Task: estimate the DFT (r2SCAN) result for rhombohedral BaNbF₆ (No. 166).
Answer: mean Nb spin moment together with the spin it induces in its surroundings 1 Bohr magnetons

Q: What does DFT (r2SCAN) give for orthorhombic Sr₃CoTaO₇ (No. 42)?
A: The mean Co spin moment together with the spin it induces in its surroundings is 3.63 Bohr magnetons.

Q: What does r2SCAN+U give for monoclinic Rb₂CeMnO₄ (No. 10)?
A: The mean Mn spin moment together with the spin it induces in its surroundings is 5 Bohr magnetons.

Q: What does r2SCAN+rVV10 give for monoclinic Tl₃GdP₂S₈ (No. 4)?
A: The mean Gd spin moment together with the spin it induces in its surroundings is 7 Bohr magnetons.

Task: estimate the r2SCAN+U result for monoclinic Li₄FeIrO₆ (No. 5) (remark: Some of its fitted couplings may be false, so none of these values can be relied on).
Answer: mean Fe spin moment together with the spin it induces in its surroundings 5 Bohr magnetons and mean Ir spin moment together with the spin it induces in its surroundings 2 Bohr magnetons

Task: estimate the r2SCAN+rVV10 result for monoclinic K₂IrBr₄F₂ (No. 12).
Answer: mean Ir spin moment together with the spin it induces in its surroundings 1 Bohr magnetons

Task: estimate the DFT (r2SCAN) result for orthorhombic NaPdPtO₄ (No. 74).
Answer: mean Pd spin moment together with the spin it induces in its surroundings 1 Bohr magnetons

Q: What does DFT (r2SCAN) give for tetragonal V₂CuGa (No. 123) (remark: With all its spins parallel, the crystal lies 128 meV per spin above this order in r2SCAN, which is far less than in the model. So its spins don't follow the model, and none of these values can be relied on)?
A: The mean V spin moment together with the spin it induces in its surroundings is 1.58 Bohr magnetons.